DFT results

hafnium oxide (HfO₂) (space group #29), magnesium–tantalum complex (Mg_Hf–Ta_Hf), charge 0, spin 1/2, about C1 symmetry, nucleus: Ta with 7 O at 1.86 to 2.22 Å, part of the defect, 3.49 Å from the atom with the most spin / PBEsol on HSE06 geometries (remark: transition-metal guests' couplings missed their lab check; this charge is never the stable one; the electron may be partly the host's own; the isotropic part lacks core polarization) / ¹⁸¹Ta anisotropic hyperfine parameter b (A∥ = a + 2b): 0.11 MHz